* vacuum-separated HfO₂ (111) slab containing 5 cation planes and constructed from the non-centrosymmetric orthorhombic structure (space group Pca2_1), P ∥ c, 3 HCl(ads) per face, 45 Å² cell: r2SCAN+rVV10 (remark: not checked against measurements) mean bond length of Cl bound to 1 cation (at the polarization's positive face) 2.53 Å, mean Bader charge of Cl bound to 1 cation (at the polarization's positive face) -0.69 e, average metal–chlorine bond distance for Cl bonded to 3 cations at the positively poled surface 2.69 Å, mean net Bader charge of Cl coordinated to 3 metal atoms at the positive polar face -0.66 e, average metal–oxygen bond distance for O bonded to 3 cations at the positively poled surface 2.08 Å, mean net Bader charge of O coordinated to 3 metal atoms at the positive polar face -1.30 e
* vacuum-separated ZrO₂ (1̄01) slab containing 8 cation layers and constructed from the monoclinic structure (space group P21/c), double-sided HCl adsorption, 3 per side per 35 Å² cell: r2SCAN+rVV10 (remark: not checked against measurements) mean Cl–cation distance for Cl atoms bonded to 1 cation at the surface 2.52 Å, avg. Bader charge of surface Cl (1-fold cation-coordinated) -0.65 e, mean d(M–Cl_2c) at the surface 2.58 Å, mean QTAIM charge of surface Cl with 2 nearest-neighbour cations -0.67 e, mean d(M–O_3c) at the surface 2.08 Å, mean QTAIM charge of surface O with 3 nearest-neighbour cations -1.29 e
* vacuum-separated Hf₀.₅Zr₀.₅O₂ (1̄01) slab containing 8 cation layers and constructed from the monoclinic structure (space group P21/c), alternating Hf and Zr planes, 1 HCl adsorbed per 35 Å² cell on each surface: r2SCAN+rVV10 (remark: not checked against measurements) mean Cl–cation distance for Cl atoms bonded to 1 cation at the surface 2.39 Å, avg. Bader charge of surface Cl (1-fold cation-coordinated) -0.67 e, mean d(M–O_3c) at the surface 2.10 Å, mean QTAIM charge of surface O with 3 nearest-neighbour cations -1.30 e, average metal–OH bond length of surface μ_2-OH 2.18 Å, average Bader charge on surface OH groups coordinated to 2 metal atoms -0.68 e